Calculations on Si: silicon with 3 B added and 4 Si removed, in charge state −2, structure 8db2bb with PBEsol yield an energy relative to the starting structure of -0.13 eV. Calculations on HfO2: the (−111) surface of monoclinic HfO2 with 2 F, 2 N, 1 O and 1 H added, structure 11a48f with DFT (r2SCAN) yield an energy relative to the starting structure of -0.94 eV. Calculations on SiO2: α-quartz with 3 Ge and 1 O added, and 3 Si removed, in charge state −2, structure 90302f with PBEsol yield an energy relative to the starting structure of -0.62 eV.